Within r²SCAN, Al8Y3La (P3m1) is found to have an electric field gradient V_zz at La of 0.00 ×10²¹ V/m². Within r2SCAN+U, Co2O3F (Cmcm) is found to have an electric field gradient V_zz at F of 13.2 ×10²¹ V/m² and an asymmetry parameter η of the F EFG tensor of 0.65.